First-principles data

Crystal  Space group  Theory  Remark  Result
Fe5(PO4)4  P-1  r²SCAN+U  -  occupation n_3d per Fe atom 5.9; centroid of the occupied Fe 3d PDOS (E_VBM = 0) -4.75 eV; occupation n_3p per P atom 1.0; centroid of the occupied P 3p PDOS (E_VBM = 0) -6.72 eV; occupation n_2p per O atom 5.1; centroid of the occupied O 2p PDOS (E_VBM = 0) -4.58 eV
Rb2ThI2Cl4  I4/mmm  r²SCAN+rVV10 shifted to the HSE06 gap  -  threshold energy for direct absorption of 1 per micrometer 5.25 eV; calculated optical absorption onset relative to Eg 0.21 eV; threshold energy for direct absorption of 10 per micrometer 5.34 eV; α at 589 nm (direct transitions only) 0.00 per μm; η_max of an ideal 0.5 μm thick solar cell (direct transitions only) 0.0 %
Ag2CdSnSeS3  Cm  r²SCAN+rVV10  -  elastic constant C11 84.7 GPa; elastic constant C12 37.9 GPa; elastic constant C13 54.0 GPa; elastic constant C22 78.4 GPa; elastic constant C23 50.2 GPa; elastic constant C33 71.2 GPa
Zr(C2O4)(OH)2  C2/c  r2SCAN  -  hole effective mass at 6° from the normal to the bc plane 1.7 m_e; effective mass of holes in the b direction 2.3 m_e; hole effective mass at 6 degrees from the crystallographic c direction 20 m_e
Sr2Ag2Au  C2/m  r2SCAN  -  first-neighbor distance r(Ag–Au) 2.78 Å; Ag–Ag nearest-neighbor distance 2.81 Å; first-neighbor distance r(Sr–Ag) 3.23 Å
VMnRuPt  Pmmm  r2SCAN  -  occupation n_5d per Pt atom 8.9; EF-referenced center of mass of the occupied Pt 5d partial DOS -4.06 eV
YRu2Ge3  Cmcm  r2SCAN  -  N(EF) 0.34 per eV per atom
TlTmCdCl6  P-31c  r²SCAN+rVV10  -  volume per atom 29.9 Å^3/atom
Ba2Sr3InGa5  P-6m2  r2SCAN  -  shear modulus G 18.1 GPa; modulus of elasticity 46.0 GPa; Poisson's coefficient ν 0.27; D_calc 5.14 g/cm³; bulk modulus −V(∂P/∂V) 33.7 GPa; universal elastic anisotropy index 0.04
HfAgAuZn  F-43m  r2SCAN  -  imaginary part of the interband dielectric function at 0.5 eV 5.1; imaginary part of the interband dielectric function at 0.75 eV 34; imaginary part of the interband dielectric function at 1 eV 40; imaginary part of the interband dielectric function at 1.25 eV 35; imaginary part of the interband dielectric function at 1.5 eV 31; imaginary part of the interband dielectric function at 2 eV 11
Na2TlYCl6  R-3  r²SCAN shifted to the HSE06 gap + spin-orbit coupling  -  refractive index in the long-wavelength limit 1.72; optical dielectric constant 2.96; n at 589 nm 1.75; long-wavelength Δn 0.006; birefringence at 589 nm 0.007; νd 30
RbSn2BrCl4  I4/mcm  r²SCAN+rVV10  -  EFG Vzz (Br) -20.8 ×10²¹ V/m²; ηQ(Br) 0.00; magnitude of e²qQ/h at the Br site 155 MHz; highest-frequency Br NQR line 77.7 MHz; EFG Vzz (Cl) 9.09 ×10²¹ V/m²; ηQ(Cl) 0.04
Sc5Sn2  C2/c  r2SCAN  -  Curie-Weiss temperature θCW 176 K
Ba4YSn3O12  Im-3m  r2SCAN  -  5d-projected local density of states at the Fermi level per eV per barium atom 0.031; 4d-projected local density of states at the Fermi level per eV per yttrium atom 0.007; 5s-projected local density of states at the Fermi level per eV per tin atom 0.00; 5p-projected local density of states at the Fermi level per eV per tin atom 0.005; 2p-projected local density of states at the Fermi level per eV per oxygen atom 0.60
CaY3Ni14  R3m  r2SCAN  -  ρλ along the worst axis 21.9 ×10⁻¹⁶ Ω m²; spin polarisation of the current 23 %
Ni2VBO6  Pnma  r²SCAN+U  -  electron effective mass along the c axis 6.3 m_e; electron effective mass along b 27 m_e; me*[100] 40 m_e
YAg2Si2  I4/mmm  r2SCAN  -  occupation n_4d per Y atom 2.2; EF-referenced center of mass of the occupied Y 4d partial DOS -2.82 eV; occupation n_4d per Ag atom 9.7; EF-referenced center of mass of the occupied Ag 4d partial DOS -5.86 eV; occupation n_3p per Si atom 3.3; EF-referenced center of mass of the occupied Si 3p partial DOS -3.69 eV
EuCu2SiS4  I-42m  r2SCAN  -  volume per atom 19.4 Å^3/atom
Na2PuGeSe4  P2/m  HSE06  -  calculated direct band gap 0.72 eV
VWFe2  P4/mmm  r2SCAN  -  N(EF) including spin-orbit coupling 0.82 per eV per atom; spin-orbit-corrected cohesive energy E_coh 5.26 eV/atom
ScMoNi6  Pmm2  r2SCAN  -  formation energy per atom -0.20 eV/atom
Ca3Au4Sn2  C2/m  r2SCAN  -  EFG Vzz (Sn) 19.8 ×10²¹ V/m²; ηQ(Sn) 0.24
Ca3Pd2Ga2  Pbcm  r2SCAN  metallic, and in good metals electrons carry most of the heat  carrier thermal conductivity LσT at 300 K calculated with PBEsol 12 W/m-K; Pugh's ratio B/G 2.15; longitudinal sound velocity 4.38 km s⁻¹; S-wave velocity VS 2.35 km s⁻¹; average elastic wave velocity vm 2.62 km s⁻¹; Debye temperature 276 K; κ_min 0.63 W/m-K
Hf2NiIr3Si4  P-4m2  r2SCAN  -  occupation n_5d per Hf atom 3.0; EF-referenced center of mass of the occupied Hf 5d partial DOS -2.84 eV; occupation n_3d per Ni atom 8.8; EF-referenced center of mass of the occupied Ni 3d partial DOS -2.66 eV; occupation n_5d per Ir atom 8.1; EF-referenced center of mass of the occupied Ir 5d partial DOS -3.79 eV
NbMo3  P4/mmm  r2SCAN  -  unscreened free-carrier plasma energy ħω_p 7.69 eV; ħω of the lowest plasmon 11.16 eV; plasmonic quality factor −ε1/ε2 at 633 nm 0.09; solar absorptance αs (opaque) 33 %; luminous transmittance of a 10 nm thick film 14 %; width of the hyperbolic frequency range 0.00 eV
Cr2CAs  R-3m  r2SCAN  -  wavelength of the dip in reflectivity 400 nm; reflectivity at the bottom of the spectral dip 46 %
EuAu2GeSi  I4mm  r2SCAN  -  N(EF) including spin-orbit coupling 0.60 per eV per atom
Zr2Ti3Al  P-62c  r2SCAN  -  ħω_p 2.18 eV; Fermi-surface rms average of vF 1.82 ×10⁵ m/s; ρ·λ 20.2 ×10⁻¹⁶ Ω m²; lowest Drude plasma frequency 1.81 eV; Drude plasma energy (maximum over directions) 2.35 eV; electrical resistivity times electron mean free path (ρ·λ) for transport along the best axis 18.2 ×10⁻¹⁶ Ω m²
Hf2ZrTiN  P4/mmm  r2SCAN  -  occupation n_2p per N atom 4.1; EF-referenced center of mass of the occupied N 2p partial DOS -4.84 eV
BaSrAuGe3  Fmmm  r2SCAN  -  imaginary part of the interband dielectric function at 3 eV 11; imaginary part of the interband dielectric function at 5 eV 7.3
CsK2BiI6  R3  r²SCAN+rVV10  -  volume per atom 49.5 Å^3/atom
ErCd3  Cmcm  r2SCAN  metallic, and in good metals electrons carry most of the heat  Pugh's ratio B/G 2.19; longitudinal sound velocity 3.38 km s⁻¹; S-wave velocity VS 1.80 km s⁻¹; average elastic wave velocity vm 2.01 km s⁻¹; Debye temperature 211 K; κ_min 0.48 W/m-K